Calculated properties

We ran r2SCAN+SOC on a tin substitutional on antimony (site 4 of 4) in HgGa4Sb4Se in Cm (1 in 12) and found that its calculated energy of the lowest unoccupied state relative to the highest occupied state is 0.000 eV. When a gold substitutional on zinc in wurtzite zinc oxide (1 in 18) is calculated with HSE06 hybrid DFT, the calculated energy of the lowest unoccupied state relative to the highest occupied state is 1.214 eV, the M_tot per cell is 1 Bohr magnetons and the maximum site-projected spin moment is 0.369 Bohr magnetons. When a germanium substitutional on copper in copper metasilicate (CuSiO3) in Pmma (1 in 6) is calculated with DD-r2SCANH (remark: not the ground state), the calculated energy of the lowest unoccupied state relative to the highest occupied state is 4.704 eV, the M_tot per cell is 5 Bohr magnetons and the maximum site-projected spin moment is 0.792 Bohr magnetons. We ran r2SCAN meta-GGA on a neutral As vacancy in B4P2AsSb in P-4m2 (32-atom cell) and found that its calculated energy of the lowest unoccupied state relative to the highest occupied state is 0.000 eV. When V substituting for Ti in BaTiN2 in P4/nmm (1 in 8) is calculated with HISS, the calculated energy of the lowest unoccupied state relative to the highest occupied state is 2.389 eV, the M_tot per cell is 1 Bohr magnetons and the maximum site-projected spin moment is 0.806 Bohr magnetons. When a neutral arsenic vacancy (site 1 of 2) in In7P2As2Sb3 in P1 (28-atom cell) is calculated with HSE06 hybrid DFT, the calculated energy of the lowest unoccupied state relative to the highest occupied state is 0.000 eV. We ran r2SCAN meta-GGA on a neutral silicon vacancy (next to 2 Ge, 1 Si and 1 Sn) in Sn5Ge3Si4 in P1 (24-atom cell) and found that its calculated energy of the lowest unoccupied state relative to the highest occupied state is 0.000 eV. When a sulfur substitutional on tellurium in Cu2CdSnTe4 (copper cadmium tin telluride) in I-42m (25% S) is calculated with revPBE0, the calculated energy of the lowest unoccupied state relative to the highest occupied state is 1.350 eV.